We ran BLYP on PbSnGe₂ (space group Cm, no. 8) (remark: doubtful: it includes the strain energy of another functional's geometry) and found that its enthalpy of formation is 0.17 eV atom⁻¹.
We ran GGA-PBE on AlB₂P₃ (space group P3m1, no. 156) (remark: doubtful: the gap is so narrow that the bands may be inverted) and found that its effective mass of electrons is 0.38 m₀.
We ran GGA-PBE on BiInNi₂ (space group Pmn2₁, no. 31) (+2.4% [010] uniaxial strain) and found that its cell volume per atom is 18.2 A^3/atom.
When Sr₃In₃Si₂TaO₁₄ (space group P321, no. 150) is calculated with GGA-PBEsol (remark: doubtful), the hole effective mass (harmonic mean over directions) is 3.571 m₀.
When AuGa2AlP4 (space group Pm) is calculated with r²SCAN, the N(E) within ~0.2 eV of EF is 0.303 states/eV per atom.
We ran GGA-PBE on wurtzite indium monoarsenide and found that its lowest ω_opt(Γ) (< 0 if imaginary) is 39.63 cm-1.
When ordered Ge₀.₇₅Si₁.₂₅C (space group P3m1, no. 156) (under 3 GPa pressure) is calculated with GGA-PBE (remark: doubtful: the k-mesh, or the interpolation on it, may be too coarse), the cell volume per atom is 14.5 A^3/atom.
When ordered W₀.₈Mo₀.₂ (space group R3̄m, no. 166) (+1% isotropic strain within the (0001) plane) is calculated with rSCAN, the N(E) within ~0.2 eV of EF is 0.415 states/eV per atom.
When SrK₂H₂Br₂ (space group P4/mmm, no. 123) is calculated with PBE+D3(BJ), the cell volume per atom is 31.3 A^3/atom.
When Si3GeC2 (space group Cc) is calculated with r²SCAN, the cell volume per atom is 13.3 A^3/atom.
We ran RPBE on Be (beryllium) (space group P6₃/mmc, no. 194) (under 12 GPa pressure) and found that its N(E) within ~0.2 eV of EF is 0.046 states/eV per atom.
When Sn₂Ni₃Sb₂ (space group Cm, no. 8) is calculated with r²SCAN (remark: doubtful: it includes the strain energy of another functional's geometry), the enthalpy of formation is -0.17 eV atom⁻¹.
We ran r²SCAN on ordered CdSe₀.₇₅Te₀.₂₅ (space group Cm, no. 8) (applied [010]–[100] shear of +3.38%) and found that its average distance from each atom to its closest neighbor is 2.676 angstrom, its minimum first-shell distance around Cd is 2.646 angstrom and its maximum distance from Cd to its first-shell neighbors is 2.827 angstrom.
When FeRhBa₃O₆ (space group R3̄c, no. 167) is calculated with PBE+U, the total magnetic moment per atom is 0.46 μB per atom.
When cubic perovskite GeTiO₃ is calculated with GW (G0W0 from PBE), the calculated VBM–CBM gap is 3.10 eV.
When NiSi₃P₄ (space group I4̄2m, no. 121) is calculated with r²SCAN, the calculated smallest direct gap is 0.624 eV.